DFT results

formula; symmetry; theory; bulk modulus [GPa]
Cu₃CaO₄; Pm3̄n; r²SCAN+U; 166
CuBF₆; C2/m; r²SCAN+rVV10; 30
CdZn2Se3; Cc; r²SCAN+rVV10; 63
Nb₁₃Ba₄RbO₂₂; I4mm; DFT (r2SCAN); 159
PaYAs₃; P4/nmm; DFT (r2SCAN); 97
PtTl; P63/mmc; DFT (r2SCAN); 108
V₂TiC₂; R3̄m; DFT (LDA); 248
IrSnZnMgSbO₈; P2₁; DFT (r2SCAN); 134
NiLiN; Pmc2₁; DFT (r2SCAN); 66
YCo2B2; I4/mmm; DFT (r2SCAN); 155
V₂Ta₂La₃SrO₁₂; P1; DFT (r2SCAN); 160
Y₂SrO₄; Pnma; DFT (r2SCAN); 121